DFT results

We ran r²SCAN on a Ga monovacancy complexed with a Sc atom occupying a Ga lattice site (V_Ga–Sc_Ga) in GaN (ground-state structure at each charge state q) (remark: the spin is unsure; not checked against measurements) and found that its lowest principal value of the force dipole tensor at defect charge q = 0 (positive when it dilates the crystal) is 5.7 eV, its P_2 (q = 0), elastic dipole tensor eigenvalue with P_1 ≤ P_2 ≤ P_3 (positive for expansion) is 11.6 eV and its largest principal value of the elastic dipole tensor in charge state 0 (positive for lattice expansion) is 11.8 eV.
We ran r²SCAN on a Sc atom occupying a Si lattice site complexed with a Ga atom occupying a Si lattice site (Sc_Si–Ga_Si) in 4H-SiC [No. 186] (ground-state structure at each charge state q) (remark: the pair may not be bound; not checked against measurements) and found that its algebraically smallest eigenvalue of P_ij, the elastic dipole tensor, in the -2 charge state with E_F at the valence-band edge (positive if the crystal expands) is 18.6 eV, its second-largest principal value of the elastic dipole tensor P_ij at q = -2 with the Fermi level at the valence band edge (positive sign for expansion) is 20.4 eV and its P_max(q = -2, E_F = E_VBM), largest eigenvalue of the elastic dipole tensor (positive = expansion) is 22.5 eV.
We ran r²SCAN on a N atom occupying an O lattice site complexed with a Ga atom occupying a Hf lattice site (N_O–Ga_Hf) in ordered Hf0.5Zr0.5O2 [No. 7] (chemically ordered alloy, most stable configuration at every charge state) (remark: not checked against measurements) and found that its algebraically smallest eigenvalue of P_ij, the elastic dipole tensor, in the +2 charge state with E_F at the valence-band edge (positive if the crystal expands) is -2.7 eV, its second-largest principal value of the elastic dipole tensor P_ij at q = +2 with the Fermi level at the valence band edge (positive sign for expansion) is 4.8 eV and its P_max(q = +2, E_F = E_VBM), largest eigenvalue of the elastic dipole tensor (positive = expansion) is 9.4 eV.
We ran HSEsol on a Ca atom occupying a Sn lattice site (Ca_Sn) in rutile SnO2 (ground-state structure at each charge state q) (remark: the supercell may bias an open shell's anisotropy; not checked against measurements) and found that its algebraically smallest eigenvalue of P_ij, the elastic dipole tensor, in the -1 charge state with E_F at the valence-band edge (positive if the crystal expands) is 15.4 eV, its second-largest principal value of the elastic dipole tensor P_ij at q = -1 with the Fermi level at the valence band edge (positive sign for expansion) is 15.7 eV and its P_max(q = -1, E_F = E_VBM), largest eigenvalue of the elastic dipole tensor (positive = expansion) is 18.1 eV.
When interstitial Ta in zinc-blende GaAs [F-43m] (in its lowest form at each charge) is calculated with r²SCAN, the lowest principal value of the force dipole tensor at defect charge q = 0 (positive when it dilates the crystal) is 4.7 eV, the P_2 (q = 0), elastic dipole tensor eigenvalue with P_1 ≤ P_2 ≤ P_3 (positive for expansion) is 4.7 eV and the largest principal value of the elastic dipole tensor in charge state 0 (positive for lattice expansion) is 9.2 eV.
We ran DD-r2SCAN on Cr on Zn's site in wurtzite ZnO [P63mc] (in its lowest form at each charge) (remark: not checked against measurements) and found that its algebraically smallest eigenvalue of P_ij, the elastic dipole tensor, in the +2 charge state with E_F at the valence-band edge (positive if the crystal expands) is 3.6 eV, its second-largest principal value of the elastic dipole tensor P_ij at q = +2 with the Fermi level at the valence band edge (positive sign for expansion) is 6.2 eV and its P_max(q = +2, E_F = E_VBM), largest eigenvalue of the elastic dipole tensor (positive = expansion) is 6.2 eV.
When H in an interstitial position complexed with an Y atom occupying a Zr lattice site (H_i–Y_Zr) in monoclinic ZrO2 (ground-state structure at each charge state q) is calculated with DD-r2SCAN (remark: the pair may not be bound; not checked against measurements), the algebraically smallest eigenvalue of P_ij, the elastic dipole tensor, in the -2 charge state with E_F at the valence-band edge (positive if the crystal expands) is 9.6 eV, the second-largest principal value of the elastic dipole tensor P_ij at q = -2 with the Fermi level at the valence band edge (positive sign for expansion) is 12.4 eV and the P_max(q = -2, E_F = E_VBM), largest eigenvalue of the elastic dipole tensor (positive = expansion) is 23.0 eV.
When a B monovacancy complexed with a Sc atom occupying a B lattice site (V_B–Sc_B) in BN [No. 216] (lowest-energy structure on the migration pathway) is calculated with PBEsol (remark: not checked against measurements), the algebraically smallest eigenvalue of P_ij, the elastic dipole tensor, in the -3 charge state with E_F at the valence-band edge (positive if the crystal expands) is 18.3 eV, the second-largest principal value of the elastic dipole tensor P_ij at q = -3 with the Fermi level at the valence band edge (positive sign for expansion) is 41.5 eV and the P_max(q = -3, E_F = E_VBM), largest eigenvalue of the elastic dipole tensor (positive = expansion) is 50.5 eV.
When the divacancy (V_Ge–V_Ge) in Ge (ground-state structure at each charge state q) is calculated with HSE06 (remark: the spin is unsure), the algebraically smallest eigenvalue of P_ij, the elastic dipole tensor, in the -3 charge state with E_F at the valence-band edge (positive if the crystal expands) is -18.2 eV, the second-largest principal value of the elastic dipole tensor P_ij at q = -3 with the Fermi level at the valence band edge (positive sign for expansion) is -10.3 eV and the P_max(q = -3, E_F = E_VBM), largest eigenvalue of the elastic dipole tensor (positive = expansion) is -8.9 eV.
We ran r²SCAN on a Be atom occupying a B lattice site complexed with an As-on-B antisite defect (Be_B–As_B) in cubic BAs (ground-state structure at each charge state q) (remark: not checked against measurements) and found that its lowest principal value of the force dipole tensor at defect charge q = 0 (positive when it dilates the crystal) is 17.6 eV, its P_2 (q = 0), elastic dipole tensor eigenvalue with P_1 ≤ P_2 ≤ P_3 (positive for expansion) is 21.5 eV and its largest principal value of the elastic dipole tensor in charge state 0 (positive for lattice expansion) is 21.6 eV.
We ran r²SCAN on N in an interstitial position (N_i) in rock-salt TaC [No. 225] (lowest-energy structure on the migration pathway) (remark: not checked against measurements) and found that its algebraically smallest eigenvalue of P_ij, the elastic dipole tensor (positive if the crystal expands) is 20.2 eV, its second-largest principal component of the elastic dipole tensor (positive if the defect expands the lattice) is 20.2 eV and its largest principal value of the elastic dipole tensor (positive for lattice expansion) is 27.1 eV.
We ran r²SCAN on a silicon–oxygen divacancy (V_Si–V_O) in sinoite (Si2N2O) (ground-state structure at each charge state q) (remark: the supercell may bias an open shell's anisotropy; not checked against measurements) and found that its algebraically smallest eigenvalue of P_ij, the elastic dipole tensor, in the -1 charge state with E_F at the valence-band edge (positive if the crystal expands) is 2.6 eV, its second-largest principal value of the elastic dipole tensor P_ij at q = -1 with the Fermi level at the valence band edge (positive sign for expansion) is 2.9 eV and its P_max(q = -1, E_F = E_VBM), largest eigenvalue of the elastic dipole tensor (positive = expansion) is 9.7 eV.
When Lu on Hf's site next to Ta on Hf's site in monoclinic HfO2 [P21/c] (in its lowest form at each charge) is calculated with r²SCAN (remark: not checked against measurements), the lowest principal value of the force dipole tensor at defect charge q = 0 (positive when it dilates the crystal) is -0.4 eV, the P_2 (q = 0), elastic dipole tensor eigenvalue with P_1 ≤ P_2 ≤ P_3 (positive for expansion) is 1.5 eV and the largest principal value of the elastic dipole tensor in charge state 0 (positive for lattice expansion) is 3.8 eV.
When Mn on Al's site in rhombohedral LaAlO3 [R-3c] (in its lowest form at each charge) is calculated with DD-r2SCAN (remark: rough, as the host's stress is far from linear; the supercell may bias an open shell's anisotropy; not checked against measurements), the lowest principal value of the force dipole tensor at defect charge q = 0 (positive when it dilates the crystal) is 5.3 eV, the P_2 (q = 0), elastic dipole tensor eigenvalue with P_1 ≤ P_2 ≤ P_3 (positive for expansion) is 7.9 eV and the largest principal value of the elastic dipole tensor in charge state 0 (positive for lattice expansion) is 11.3 eV.
We ran HSE06 on interstitial Cr in anatase TiO2 [I41/amd] (in the lowest form on its migration path) (remark: a rival form or path lies close; the supercell may bias an open shell's anisotropy; not checked against measurements) and found that its algebraically smallest eigenvalue of P_ij, the elastic dipole tensor, in the +3 charge state with E_F at the valence-band edge (positive if the crystal expands) is 12.3 eV, its second-largest principal value of the elastic dipole tensor P_ij at q = +3 with the Fermi level at the valence band edge (positive sign for expansion) is 18.7 eV and its P_max(q = +3, E_F = E_VBM), largest eigenvalue of the elastic dipole tensor (positive = expansion) is 18.7 eV.
We ran DD-r2SCAN on a Mg atom occupying a Si lattice site complexed with a B atom occupying a Si lattice site (Mg_Si–B_Si) in beta-Si3N4 [No. 176] (ground-state structure at each charge state q) (remark: the supercell may bias an open shell's anisotropy; not checked against measurements) and found that its algebraically smallest eigenvalue of P_ij, the elastic dipole tensor, in the -2 charge state with E_F at the valence-band edge (positive if the crystal expands) is 1.0 eV, its second-largest principal value of the elastic dipole tensor P_ij at q = -2 with the Fermi level at the valence band edge (positive sign for expansion) is 5.8 eV and its P_max(q = -2, E_F = E_VBM), largest eigenvalue of the elastic dipole tensor (positive = expansion) is 9.1 eV.